Simulation summary

HSE06 hybrid DFT predicts that orthorhombic NaBa3Cu2Se3F3 [Pmmn, orthorhombic] has a volume of 21.9 Å^3/atom.
r2SCAN meta-GGA predicts that cubic Lu2Sn2O7 [Fd-3m, cubic] has a ρ of 8.47 g cm⁻³, an E_compound − E_competing phases of -27 meV atom⁻¹ and a cohesive energy per atom of 5.94 eV per atom.
HSE06 hybrid DFT predicts that triclinic Zn10Ti19O48 [P1, triclinic] has a calculated band gap of 4.54 eV.
r2SCAN meta-GGA predicts that hexagonal Hf8W4C11 [P63/mmc, hexagonal] (spin-unpolarized) has a ρ of 13.76 g cm⁻³, a cohesive energy per atom of 7.92 eV per atom and a density of states at the Fermi level of 0.242 per eV per atom.